Simulation summary

compound  symmetry  method  shear modulus [GPa]  Young's modulus [GPa]  Poisson ratio  density [g/cm³]  hydrostatic bulk modulus [GPa]  universal anisotropy index  lab value
Tl2SeO4  P212121  r2SCAN  9.5  25.3  0.33  6.90  25.3  0.09  Tl2SeO4 (orthorhombic, Pnma): density 6.875 g/cm³ (298 K)
CaIn2P2  #194  r2SCAN  39.7  97.6  0.23  4.44  60.1  0.06  -
BaSr5Zn4  #123  r2SCAN  14.4  35.1  0.22  3.98  20.5  0.06  -
Sr4CoFeO8  Cmmm  r2SCAN+U  70.1  176  0.26  5.35  121  0.05  -
Sr2Ag4Ga3Al  #115  r2SCAN  24.2  64.3  0.33  6.42  61.6  0.49  -
Y3Ag5Al6  Immm  r2SCAN  46.5  119  0.28  5.90  89.9  0.48  -
SrLuCuSe3  Cmcm  r2SCAN  20.4  54.3  0.33  6.56  53.7  9.6  -
Ba6Ga3O  #4  r2SCAN  7.3  19.1  0.31  4.46  16.1  1.5  -
Ti5Si3C  #193  r2SCAN  119  286  0.20  4.50  160  0.08  -
Hg(NH2)Cl  #51  r2SCAN+rVV10  10.3  28.2  0.38  5.60  37.3  2.0  Hg(NH2)Cl (phase not stated): density 5.7 g/cm³ (293 K)
Co6NiP4  #187  r2SCAN  96.3  254  0.32  7.54  231  0.04  -
Mg3Ru  #59  r2SCAN  35.4  92.6  0.31  4.20  79.5  1.1  -